DFT results

With a collision-limit estimate on PBE0-D3(BJ), we obtain for the gas-phase reaction Ni(CO)3(CNMe) → Ni(CO)2(CNMe) + CO (CNMe: methyl isocyanide) (remark: not checked against measurements) a maximum possible log10 k∞ at 200 °C, k∞ in s⁻¹ of 6.1, a maximum possible log10 k∞ at 300 °C, k∞ in s⁻¹ of 8.2 and a maximum possible log10 k∞ at 400 °C, k∞ in s⁻¹ of 9.7.
Calculations on the gas-phase reaction SeI → Se + I with a collision-limit estimate on CCSD(T)//PBE0-D3(BJ) (remark: not checked against measurements; spin-orbit coupling is treated only roughly) yield a maximum possible log10 k∞ at 200 °C, k∞ in s⁻¹ of -5.5, a maximum possible log10 k∞ at 300 °C, k∞ in s⁻¹ of -2.0 and a maximum possible log10 k∞ at 400 °C, k∞ in s⁻¹ of 0.5.
Calculations on the gas-phase reaction SnF4(NH2Me) → SnF4 + MeNH2 with a collision-limit estimate on CCSD(T)//PBE0-D3(BJ) (remark: not checked against measurements) yield a maximum possible log10 k∞ at 200 °C, k∞ in s⁻¹ of 3.4, a maximum possible log10 k∞ at 300 °C, k∞ in s⁻¹ of 5.9 and a maximum possible log10 k∞ at 400 °C, k∞ in s⁻¹ of 7.6.
Calculations on the gas-phase reaction TaO(OiPr)3 → TaO(OiPr)2 + OiPr with a collision-limit estimate on CCSD(T)//PBE0-D3(BJ) (remark: not checked against measurements) yield a maximum possible log10 k∞ at 200 °C, k∞ in s⁻¹ of -34.0, a maximum possible log10 k∞ at 300 °C, k∞ in s⁻¹ of -24.3 and a maximum possible log10 k∞ at 400 °C, k∞ in s⁻¹ of -17.5.
Calculations on the gas-phase reaction Se(iBu)Cl → SeCl + iBu with a collision-limit estimate on ωB97M-V//PBE0-D3(BJ) (remark: not checked against measurements) yield a maximum possible log10 k∞ at 200 °C, k∞ in s⁻¹ of -9.6, a maximum possible log10 k∞ at 300 °C, k∞ in s⁻¹ of -4.6 and a maximum possible log10 k∞ at 400 °C, k∞ in s⁻¹ of -1.1.
Calculations on the gas-phase reaction CoH(CO)4 → CoH(CO)3 + CO with a collision-limit estimate on r²SCAN-D4//PBE0-D3(BJ) (remark: not checked against measurements) yield a maximum possible log10 k∞ at 200 °C, k∞ in s⁻¹ of -1.4, a maximum possible log10 k∞ at 300 °C, k∞ in s⁻¹ of 2.0 and a maximum possible log10 k∞ at 400 °C, k∞ in s⁻¹ of 4.5.
With a collision-limit estimate on CCSD(T)//PBE0-D3(BJ), we obtain for the gas-phase reaction MoO2Cl2(NH3) → MoO2Cl2 + NH3 (remark: not checked against measurements) a maximum possible log10 k∞ at 200 °C, k∞ in s⁻¹ of 9.9, a maximum possible log10 k∞ at 300 °C, k∞ in s⁻¹ of 11.2 and a maximum possible log10 k∞ at 400 °C, k∞ in s⁻¹ of 12.1.
With a collision-limit estimate on r²SCAN-D4//PBE0-D3(BJ), we obtain for the gas-phase reaction SiCl3(acac) → SiCl2(acac) + Cl (acac: acetylacetonato) (remark: not checked against measurements) a maximum possible log10 k∞ at 200 °C, k∞ in s⁻¹ of -13.6, a maximum possible log10 k∞ at 300 °C, k∞ in s⁻¹ of -8.3 and a maximum possible log10 k∞ at 400 °C, k∞ in s⁻¹ of -4.5.
Calculations on the gas-phase reaction ZrF4(NCMe) → ZrF4 + MeCN (NCMe: acetonitrile) with a collision-limit estimate on PBE0-D3(BJ) (remark: not checked against measurements) yield a maximum possible log10 k∞ at 200 °C, k∞ in s⁻¹ of 9.2, a maximum possible log10 k∞ at 300 °C, k∞ in s⁻¹ of 10.5 and a maximum possible log10 k∞ at 400 °C, k∞ in s⁻¹ of 11.5.
Calculations on the gas-phase reaction Be(NH2)2 → Be(NH2) + NH2 with a collision-limit estimate on PBE0-D3(BJ) (remark: not checked against measurements) yield a maximum possible log10 k∞ at 200 °C, k∞ in s⁻¹ of -33.7, a maximum possible log10 k∞ at 300 °C, k∞ in s⁻¹ of -24.6 and a maximum possible log10 k∞ at 400 °C, k∞ in s⁻¹ of -18.3.
With a collision-limit estimate on r²SCAN-D4//PBE0-D3(BJ), we obtain for the gas-phase reaction Ta(NEt)(OtBu)3 → Ta(NEt)(OtBu)2 + OtBu (remark: not checked against measurements) a maximum possible log10 k∞ at 200 °C, k∞ in s⁻¹ of -30.8, a maximum possible log10 k∞ at 300 °C, k∞ in s⁻¹ of -21.7 and a maximum possible log10 k∞ at 400 °C, k∞ in s⁻¹ of -15.3.
With a collision-limit estimate on PBE0-D3(BJ), we obtain for the gas-phase reaction TaF5(PMe3) → TaF5 + PMe3 (remark: not checked against measurements) a maximum possible log10 k∞ at 200 °C, k∞ in s⁻¹ of 3.8, a maximum possible log10 k∞ at 300 °C, k∞ in s⁻¹ of 6.1 and a maximum possible log10 k∞ at 400 °C, k∞ in s⁻¹ of 7.8.
Calculations on the gas-phase reaction GeMe3(OPh) → GeMe3 + OPh with a collision-limit estimate on ωB97M(2)//PBE0-D3(BJ) (remark: not checked against measurements) yield a maximum possible log10 k∞ at 200 °C, k∞ in s⁻¹ of -17.9, a maximum possible log10 k∞ at 300 °C, k∞ in s⁻¹ of -11.4 and a maximum possible log10 k∞ at 400 °C, k∞ in s⁻¹ of -6.8.
Calculations on the gas-phase reaction Y(SH)3 → Y(SH)2 + SH with a collision-limit estimate on CCSD(T)//PBE0-D3(BJ) (remark: not checked against measurements) yield a maximum possible log10 k∞ at 200 °C, k∞ in s⁻¹ of -25.8, a maximum possible log10 k∞ at 300 °C, k∞ in s⁻¹ of -18.2 and a maximum possible log10 k∞ at 400 °C, k∞ in s⁻¹ of -12.9.
Calculations on the gas-phase reaction BH2Me → BHMe + H with a collision-limit estimate on PBE0-D3(BJ) (remark: not checked against measurements) yield a maximum possible log10 k∞ at 200 °C, k∞ in s⁻¹ of -29.5, a maximum possible log10 k∞ at 300 °C, k∞ in s⁻¹ of -21.4 and a maximum possible log10 k∞ at 400 °C, k∞ in s⁻¹ of -15.7.
Calculations on the gas-phase reaction NH2Cl → NH2 + Cl with a collision-limit estimate on ωB97M-V//PBE0-D3(BJ) (remark: not checked against measurements) yield a maximum possible log10 k∞ at 200 °C, k∞ in s⁻¹ of -12.2, a maximum possible log10 k∞ at 300 °C, k∞ in s⁻¹ of -7.2 and a maximum possible log10 k∞ at 400 °C, k∞ in s⁻¹ of -3.7.
With a collision-limit estimate on ωB97M(2)//PBE0-D3(BJ), we obtain for the gas-phase reaction Se(NiPr2)2 → Se(NiPr2) + NiPr2 (remark: not checked against measurements) a maximum possible log10 k∞ at 200 °C, k∞ in s⁻¹ of 2.9, a maximum possible log10 k∞ at 300 °C, k∞ in s⁻¹ of 6.0 and a maximum possible log10 k∞ at 400 °C, k∞ in s⁻¹ of 8.2.
Calculations on the gas-phase reaction ZnCl(NCO) → ZnCl + NCO with a collision-limit estimate on PBE0-D3(BJ) (remark: not checked against measurements) yield a maximum possible log10 k∞ at 200 °C, k∞ in s⁻¹ of -27.4, a maximum possible log10 k∞ at 300 °C, k∞ in s⁻¹ of -19.5 and a maximum possible log10 k∞ at 400 °C, k∞ in s⁻¹ of -14.0.
With a collision-limit estimate on r²SCAN-D4//PBE0-D3(BJ), we obtain for the gas-phase reaction La(SiMe3)Cl2 → LaCl2 + SiMe3 (remark: not checked against measurements) a maximum possible log10 k∞ at 200 °C, k∞ in s⁻¹ of -4.6, a maximum possible log10 k∞ at 300 °C, k∞ in s⁻¹ of -0.5 and a maximum possible log10 k∞ at 400 °C, k∞ in s⁻¹ of 2.4.
With a collision-limit estimate on CCSD(T)//PBE0-D3(BJ), we obtain for the gas-phase reaction SiH2(AsH3) → SiH2 + AsH3 (remark: not checked against measurements; a species has a lower, rearranged form) a maximum possible log10 k∞ at 200 °C, k∞ in s⁻¹ of 8.8, a maximum possible log10 k∞ at 300 °C, k∞ in s⁻¹ of 10.2 and a maximum possible log10 k∞ at 400 °C, k∞ in s⁻¹ of 11.1.
Calculations on the gas-phase reaction Hf(SiMe3)(OMe)3 → Hf(OMe)3 + SiMe3 with a collision-limit estimate on CCSD(T)//PBE0-D3(BJ) (remark: not checked against measurements) yield a maximum possible log10 k∞ at 200 °C, k∞ in s⁻¹ of -9.0, a maximum possible log10 k∞ at 300 °C, k∞ in s⁻¹ of -3.8 and a maximum possible log10 k∞ at 400 °C, k∞ in s⁻¹ of -0.2.
With a collision-limit estimate on r²SCAN-D4//PBE0-D3(BJ), we obtain for the gas-phase reaction Al(OH) → Al + OH (remark: not checked against measurements) a maximum possible log10 k∞ at 200 °C, k∞ in s⁻¹ of -42.7, a maximum possible log10 k∞ at 300 °C, k∞ in s⁻¹ of -32.5 and a maximum possible log10 k∞ at 400 °C, k∞ in s⁻¹ of -25.2.
With a collision-limit estimate on ωB97M-V//PBE0-D3(BJ), we obtain for the gas-phase reaction Ru(EtCp)2 → Ru(EtCp) + EtCp (remark: not checked against measurements; unsure, as CCSD(T) disagrees) a maximum possible log10 k∞ at 200 °C, k∞ in s⁻¹ of -41.4, a maximum possible log10 k∞ at 300 °C, k∞ in s⁻¹ of -30.3 and a maximum possible log10 k∞ at 400 °C, k∞ in s⁻¹ of -22.5.
With a collision-limit estimate on PBE0-D3(BJ), we obtain for the gas-phase reaction SiEt2 → SiEt + Et (remark: not checked against measurements) a maximum possible log10 k∞ at 200 °C, k∞ in s⁻¹ of -11.4, a maximum possible log10 k∞ at 300 °C, k∞ in s⁻¹ of -6.0 and a maximum possible log10 k∞ at 400 °C, k∞ in s⁻¹ of -2.2.
Calculations on the gas-phase reaction Si(nBu)(OMe)3 → Si(OMe)3 + nBu with a collision-limit estimate on r²SCAN-D4//PBE0-D3(BJ) (remark: not checked against measurements) yield a maximum possible log10 k∞ at 200 °C, k∞ in s⁻¹ of -18.7, a maximum possible log10 k∞ at 300 °C, k∞ in s⁻¹ of -11.8 and a maximum possible log10 k∞ at 400 °C, k∞ in s⁻¹ of -7.0.
Calculations on the gas-phase reaction LaF2 → LaF + F with a collision-limit estimate on ωB97M-V//PBE0-D3(BJ) (remark: not checked against measurements; spin-contaminated) yield a maximum possible log10 k∞ at 200 °C, k∞ in s⁻¹ of -55.8, a maximum possible log10 k∞ at 300 °C, k∞ in s⁻¹ of -43.4 and a maximum possible log10 k∞ at 400 °C, k∞ in s⁻¹ of -34.7.
With a collision-limit estimate on ωB97M-V//PBE0-D3(BJ), we obtain for the gas-phase reaction AuMe3(PH3) → AuMe3 + PH3 (remark: not checked against measurements) a maximum possible log10 k∞ at 200 °C, k∞ in s⁻¹ of 5.0, a maximum possible log10 k∞ at 300 °C, k∞ in s⁻¹ of 7.2 and a maximum possible log10 k∞ at 400 °C, k∞ in s⁻¹ of 8.7.
With a collision-limit estimate on ωB97M-V//PBE0-D3(BJ), we obtain for the gas-phase reaction NH2Br → NHBr + H (remark: not checked against measurements) a maximum possible log10 k∞ at 200 °C, k∞ in s⁻¹ of -26.6, a maximum possible log10 k∞ at 300 °C, k∞ in s⁻¹ of -19.0 and a maximum possible log10 k∞ at 400 °C, k∞ in s⁻¹ of -13.7.
Calculations on the gas-phase reaction Mn(mmp)2 → Mn(mmp) + mmp (mmp: 1-methoxy-2-methyl-2-propoxo) with a collision-limit estimate on PBE0-D3(BJ) (remark: not checked against measurements) yield a maximum possible log10 k∞ at 200 °C, k∞ in s⁻¹ of -23.2, a maximum possible log10 k∞ at 300 °C, k∞ in s⁻¹ of -15.4 and a maximum possible log10 k∞ at 400 °C, k∞ in s⁻¹ of -10.0.
Calculations on the gas-phase reaction BeF2 → BeF + F with a collision-limit estimate on ωB97M(2)//PBE0-D3(BJ) (remark: not checked against measurements) yield a maximum possible log10 k∞ at 200 °C, k∞ in s⁻¹ of -57.8, a maximum possible log10 k∞ at 300 °C, k∞ in s⁻¹ of -44.7 and a maximum possible log10 k∞ at 400 °C, k∞ in s⁻¹ of -35.5.
Calculations on the gas-phase reaction AgCl(NMe3) → AgCl + NMe3 with a collision-limit estimate on ωB97M(2)//PBE0-D3(BJ) (remark: not checked against measurements) yield a maximum possible log10 k∞ at 200 °C, k∞ in s⁻¹ of 2.5, a maximum possible log10 k∞ at 300 °C, k∞ in s⁻¹ of 5.2 and a maximum possible log10 k∞ at 400 °C, k∞ in s⁻¹ of 7.0.
With a collision-limit estimate on ωB97M-V//PBE0-D3(BJ), we obtain for the gas-phase reaction Os(PF3)5 → Os(PF3)4 + PF3 (remark: not checked against measurements) a maximum possible log10 k∞ at 200 °C, k∞ in s⁻¹ of -4.8, a maximum possible log10 k∞ at 300 °C, k∞ in s⁻¹ of -0.5 and a maximum possible log10 k∞ at 400 °C, k∞ in s⁻¹ of 2.4.